{"compound": "Sn on Ga's site with added H near the interface of amorphous Al2O3 on β-Ga2O3(-201)", "system": "β-Ga2O3, d = 2.3 Å from interface 1", "method": "DFT (r2SCAN)", "remark": "one site in one model; its depth differs with its charge; not checked against measurements", "passivation reaction energy (negative if exothermic) exchanging atoms with H2 molecules (Fermi level at mid-gap of β-Ga2O3) [eV]": -0.32}
{"compound": "α-Al2O3(0001) (hydroxylated, bridging OH: 15.3 nm⁻²)", "system": "band of the O-H stretch of weakly hydrogen-bonded OH bonded to two Al (one mode per cell) at the reacting site after the step O-H* + Hf(MeCp)2Me(OMe) → O-Hf(MeCp)2(OMe)* + CH4, cell area 1.4 nm²", "method": "DFT (PBEsol)", "remark": "such values missed their lab check in r2SCAN+rVV10; the product may have lower forms", "harmonic normal-mode frequency [cm-1]": 3659}
{"compound": "the gas-phase abstraction Ni(dmap)2 + CH3 → Ni(CH3N(CH3)CHCH(CH3)O)(dmap) + CH4", "system": "dmap: 1-dimethylamino-2-propoxide", "method": "ωB97X-D3(BJ)", "length of the reacting C–H bond in the first reactant [Å]": 1.10, "Mayer bond index for the C-H bond that reacts in the first reactant": 0.90, "net charge on the Ni atom in reactant 1 by Hirshfeld partitioning [e]": 0.17, "net atomic charge on the first reactant's reaction-site C from Hirshfeld population analysis [e]": -0.03}
{"compound": "dissociation of adsorbed OH into H* and O* on Ru(10-15) at an O precoverage of 8.9 nm⁻²", "system": "surface cell area 1.35 nm²", "method": "harmonic transition-state theory on r2SCAN+rVV10//rev-vdW-DF2", "remark": "the same calculation in rev-vdW-DF2 missed its lab check on clean surfaces' barriers; the layer rearranges into a higher form than its reference, and a lower one may exist; the barrier may be too high, as the path starts above the reactants' lowest state; the search may have missed a lower arrangement of the layer", "log10 of the reverse rate coefficient in s⁻¹ per surface site at 300 °C, for unit coverages of the reacting species": 6.2}
{"compound": "Sr atom dissolved interstitially in amorphous Ta2O5", "system": "EF halfway between the valence and conduction band edges", "method": "DD-PBE0 on r2SCAN geometries", "remark": "not checked against measurements; a learned potential made the glass", "energetically favored charge state [e]": 2}
{"compound": "bixbyite In2O3", "space_group": "Ia-3", "system": "point defect Mg_In, In site with 6 O ligands, mean bond length 2.19 Å, net spin moment 2 μB when the charge is +1 and 1 μB when it is 0", "method": "HISS", "remark": "the same atoms are lower as another defect; the host also self-traps holes; such values missed their lab check", "vertical valence-band-to-defect transition energy, initial charge +1 [eV]": 2.34}
{"compound": "a-InGaZnO (In:Ga:Zn = 10:1:1)", "system": "O atom (bonded to 4 In; 3.23 Å from the defect) at an O vacancy holding two H (charge 0; as two H on metals; the missing O was bonded to 2 Ga and 1 Zn; nearest metals Ga at 1.6 Å, Ga at 2.1 Å, Zn at 2.1 Å, Ga at 3.2 Å and In at 3.5 Å)", "method": "HSE06 on r2SCAN geometries", "remark": "such values missed their lab check; a learned potential made the glass; includes a lasting rearrangement of the glass", "¹⁷O QCC (C_Q) [MHz]": -2.12}
{"compound": "zincblende InP", "space_group": "F-43m", "system": "V_P-Be_In associate, charge +2, atom: In with 3 P at 2.49 to 2.50 Å, 3.1 Å from the defect", "method": "HSE06 ΔSCF on r2SCAN geometries", "remark": "such values missed their lab check, which had only other elements; one k-point can split like atoms by about 0.3 eV", "In 3d core-level shift relative to the perfect crystal [eV]": 1.11}
{"compound": "Au atom occupying an Ni site in amorphous Ni60Nb40", "system": "arithmetic mean over sites", "method": "PBEsol on r2SCAN geometries", "remark": "not checked against measurements; a learned potential made the glass; only 2 sites gave a value", "site-substitution energy against elemental bulk Au and Ni [eV]": 0.68}
{"compound": "SiO2 on (110)-oriented Si0.75Ge0.25 strained to match the silicon lattice", "system": "O atom (bonded to 1 B at 1.36 Å and 1 Si at 1.62 Å with an angle of 130°; bonded to the added B; 5.2 Å into the amorphous SiO2 from the interface) at a Si dangling bond (backed by three O) with B in place of the Si (charge 0; 4.1 Å into the amorphous SiO2 from the interface) in a stack", "method": "hybrid DFT (HSE06)", "remark": "one small model of the interface", "IAO atomic charge of oxygen in the electronic ground state [e]": -0.71}
{"compound": "reaction 3 NiCp(NO)(g) + AlCl3(g) + 21/2 H2(g) → Ni3Al(s) + 3 CpH(g) + 3 HCl(g) + 3 NH3(g) + 3 H2O(g)", "method": "CCSD(T) with measured sublimation enthalpies and rev-vdW-DF2's formation energy of the solid", "reaction enthalpy ΔH at T = 298 K [eV]": -7.96}
{"compound": "the aqueous cleavage of the Si-N bond of Si(NHSiH3)(NH2)2-NH2 (a cluster model of silicon nitride) by HF with H3PO4", "system": "3 further explicit waters, etchant at 1 mol/L, its parts already together, an alternative to the lowest path found, associative path", "method": "PBE0-D3(BJ)/SMD//B3LYP-D4", "remark": "this method missed its lab check; ωB97M-V's Si-N barriers are far below those from measured etch rates", "Gibbs free energy barrier at 25 °C (largest rise from the reactants or any preceding minimum) [kJ mol⁻¹]": 68.1}
{"compound": "wz-CdSe (P6_3mc) with 1.39% In substitution on the Cd sublattice, 2.4×10²⁰ cm⁻³", "system": "regular array of uncharged dopant atoms, r2SCAN+rVV10-optimized cell of the undoped host, spin-orbit effects omitted", "method": "LAK on r2SCAN geometries", "remark": "not checked against measurements", "ratio of doped to pristine band group velocity at the Fermi level, with supercell folding corrected for": 0.96, "Bloch character of the unfolded band at the Fermi energy [%]": 91, "In contribution to the band at the Fermi level [%]": 6.1, "fraction of the band on the replaced host atom prior to doping, at the Fermi surface [%]": 0.7}
{"compound": "the reaction AlHF2* → AlHF* + F* on Al-terminated NiAl(100)", "method": "rev-vdW-DF2", "Al-F separation at the saddle point for the dissociating bond [Å]": 3.35, "abs(ν_imag) at the TS, rigid slab [cm-1]": 58, "net adsorbate charge at the transition state from Bader analysis [e]": -1.61, "ZPE difference between transition state and initial state [eV]": -0.03}
{"compound": "freestanding WSe2 monolayer with adsorbed WCl5", "system": "not dissociated, surface concentration 0.66E14 cm-2", "method": "HSE06-D3//r2SCAN+rVV10", "remark": "not checked against measurements; the gap nearly closes, so it's sensitive to the cell and method", "adsorption energy, negative when adsorption is favourable [eV]": -0.87}
{"compound": "the aqueous cleavage of the Ge-Ge bond of Ge(OH)2F-GeH3 (a cluster model of germanium) by HF2⁻", "system": "3 further explicit waters, etchant at 1 mol/L, associative path", "method": "r2SCAN-D4/SMD//B3LYP-D4", "remark": "this method missed its lab check; B3LYP-D4 and ωB97M-V disagree, so the saddle may be misplaced; ωB97M-V's barriers for Ge and SiGe are far above those from measured etch rates", "Gibbs free energy barrier at 25 °C (largest rise from the reactants or any preceding minimum) [kJ mol⁻¹]": 118.3, "common logarithm of the transition-state theory (TST) rate per bond per second in 1 molar etchant at 25 °C": -7.9}
{"compound": "layered hexagonal (held flat) AlN with Ca on 16.7% of the cation sites and Hf on 16.7% of the cation sites", "system": "clamped to the wurtzite phase's (0001) plane at +1% biaxial strain, one quasi-random Al32Ca8Hf8N48 cell", "method": "HSE06 on r2SCAN+rVV10 geometries", "remark": "this method missed its lab check", "calculated band gap (counting any defect levels) [eV]": 1.88}
{"compound": "bare monoclinic HfO2(-111)", "system": "F atom (bonded to Cl, and to Hf of the surface; F-Cl 1.85 Å, F-surface Hf 2.29 Å) of intact adsorbed ClF3, coverage 0.76 per nm²", "method": "r2SCAN on r2SCAN+rVV10 geometries", "remark": "at best metastable, as a reacted form is lower; less sure, as electrons probably drifted into a level that the hole pulls down", "Bader charge of F with the core hole (hole charge included) [e]": 0.02, "increase in the adsorbate's Bader electron population with the core hole (an overestimate of the charge transfer)": 0.39}
{"compound": "the gas-phase abstraction SiHCl3 + F → SiCl3 + HF", "method": "PBE0-D3(BJ)//ωB97X-D3(BJ)", "enthalpy change of the reaction at 298 K [kJ mol⁻¹]": -184.0}
{"compound": "interstitial Si near the interface of HfO2/SiO2 on Si(001)", "system": "2.2 Å into the amorphous SiO2 from interface 2, the first interface of SiO2 with HfO2, bonded to 4 O at charge +2, bonded to 2 O at charge 0", "method": "HISS", "remark": "one site in one model; one charge is only metastable; includes a wider rearrangement of the stack; the defect moves or rebonds away from this site; not converged with the cell's size; its depth differs with its charge; the same calculation in HSE06 missed its lab check", "(+2/+1) charge transition level above the Si VBM [eV]": 1.44}
{"compound": "amorphous Al2O3 on amorphous InGaZnO4", "system": "Al atom (bonded to 3 O at 1.71 to 1.75 Å and 1 N at 2.05 Å; bonded to the added N; 2.1 Å into the amorphous Al2O3 from the interface) at an O vacancy with 2 N in place of 2 O beside it (charge +6; 0.1 Å into the amorphous Al2O3 from the interface) in a stack", "method": "r2SCAN ΔSCF on HSE06 geometries", "remark": "atoms' shifts narrowly missed their lab check; one small model of the interface; includes a wider rearrangement of the stack; an unsure alignment; atoms move off their sites; the frozen core made Al's shifts 12% off in test molecules", "Al 2p core-level shift relative to the same atom in the defect-free structure [eV]": 2.55}
{"compound": "wurtzite AlN", "space_group": "P6_3mc", "system": "Zn_Al-Zn_Al associate, charge +1, spin 3/2, about Cs symmetry, nucleus: N with 2 Al at 1.86 to 1.92 Å and 2 Zn at 1.99 Å, 3.27 Å from the atom with the most spin", "method": "hybrid DFT (HSE06)", "atomic p spin population ρp (PAW sphere) [electrons]": 0.377}
{"compound": "clean NiSi(010) slab (Miller indices referred to the Pnma cell with b shortest)", "system": "C atom (bonded to O and Cr, and to Si and Ni of the surface) of intact adsorbed Cr(CO)6, surface coverage 0.89 nm⁻²", "method": "r2SCAN+rVV10", "remark": "the thin slab distorts; the surface is metastable, as it has a lower form; at best metastable, as a reacted form is lower", "bond length d(C-O) [Å]": 1.37, "bond length d(C-Cr) [Å]": 2.10, "distance from adsorbate C to the bonded surface Si atom [Å]": 1.88, "distance from adsorbate C to the bonded surface Ni atom [Å]": 2.04, "Δz above the uppermost heavy atom of the adsorbate-free surface [Å]": 1.3}
{"compound": "α-cristobalite SiO2(101) surface with 4.9 single silanol groups per nm²", "system": "band of the bend of OH bonded to Si (mixed with the Si-O stretch of OH bonded to Si; motion of the slab's own bonds; the 2nd highest in wavenumber of 3 such; one mode per cell) at the reacting site after the step Ge-O-H* + HfCl4 → Ge-O-HfCl3* + HCl (earlier: GeCl4 binds at O-H and loses Cl as HCl, then H2O replaces the grafted group's Cl with OH, releasing HCl (three times)), cell area 1.6 nm²", "method": "rev-vdW-DF2", "remark": "not checked against measurements; the product may have lower forms", "out-of-plane IR intensity per cell [km/mol]": 5.6}